Simulation summary

C18H15NO2 in P21, at 1.5 GPa | r²SCAN+D3(BJ) | harmonic average of the effective mass of holes over crystal directions: 4.801 m₀
Na2TeF6 in P-31m, P-31m order with 33% unlike pairs | GGA-PBEsol | absorption edge at α = 10 μm⁻¹: 2.278 eV | optical reflectance for 589 nm light: 21.01 % | n(589 nm): 2.691 | extinction coefficient k at 589 nm: 0.057 | extinction coefficient k at 193 nm: 1.273
Ru3GaGe2 in P63/mmc | GGA-PBEsol | calculated VBM–CBM gap: 0.0 eV
C26H10F4S4 in P21/c | r²SCAN+D3(BJ) (remark: doubtful: two programs disagree under rVV10) | lattice parameter a: 3.799 angstrom
PtAl4Ga in P4/mmm | r²SCAN+SOC | cell volume per atom: 18 Å³/atom
Ca2Co3Cd in R-3m | r²SCAN+rVV10 | formation energy per atom: 0.1 eV atom⁻¹
Hf7AlN2 in Fm-3m | r2SCAN meta-GGA | compression modulus: 160 GPa
Sr3Ag2Zn2P4 in P-3m1, -1.2% biaxial strain in the (10-10) plane | PET-OMat-S (machine-learned potential) | strain-induced change in total energy: 2.305 meV per atom | average in-plane stress (tensile positive): -1.387 GPa